DFT results

crystal; space group; case; method; E_strained − E_unstrained [meV/atom]; average in-plane normal stress (+ tensile, − compressive) [GPa]
cristobalite-type boron orthophosphate; I-4; +0.5% biaxial strain in the (110) plane; r²SCAN; 0.112; 0.926